First-principles data

Within r²SCAN+rVV10//rev-vdW-DF2, the reaction Cu(hfac)2(g) + 4 AlH3(N(CH3)3)(g) → CuAl2(s) + 2 AlH2(hfac)(g) + 4 N(CH3)3(g) + 4 H2(g) (hfac: hexafluoroacetylacetonate) (remark: this method missed its lab check, putting depositions too far uphill) is found to have an electronic reaction energy of -3.09 eV, a reaction free energy with each gas at 1 bar (200 °C) of -6.41 eV, a reaction free energy with each gas at 1 bar (300 °C) of -7.05 eV and a reaction free energy with each gas at 1 bar (400 °C) of -7.69 eV.
Within RPA+rSE@PBEsol//r²SCAN+rVV10, H2O adsorbed on α-quartz SiO2(10-10) with 7.6 vicinal silanols per nm² (coverage 0.76 per nm², intact) (remark: the same calculation in CCSD(T)-corrected RPA+rSE missed its lab check) is found to have an adsorption energy (negative if bound) of -0.59 eV.